Simulation summary

With r2SCAN, we obtain for delta-WN (space group P-6m2) (+2% biaxial strain in the (10-10) plane) (remark: without LO-TO splitting) a highest optical phonon frequency at Γ of 448 cm-1.